Simulation summary

4H-SiC (P63mc), substitutional chlorine on the carbon site neighboring substitutional titanium on the silicon site (ClC–TiSi), 4H polytype, charge 0, spin 1/2, on the quasi-cubic site of C and the quasi-cubic site of Si, about Cs symmetry | DD-PBE0 on HSE06 geometries (remark: the ground state is unsure) | sum of C atomic spin populations 0.12 electrons | sum of Cl atomic spin populations 0.03 electrons | sum of Si atomic spin populations 0.13 electrons | sum of Ti atomic spin populations 0.72 electrons
monoclinic HfO2 (P21/c), substitutional carbon on the oxygen site neighboring substitutional indium on the hafnium site (CO–InHf), charge 0, spin 1/2, on the O site with 3 Hf at a mean 2.08 Å, about C1 symmetry | PBEsol on HSE06 geometries | sum of C atomic spin populations 0.70 electrons | sum of Hf atomic spin populations 0.08 electrons | sum of In atomic spin populations 0.00 electrons | sum of O atomic spin populations 0.22 electrons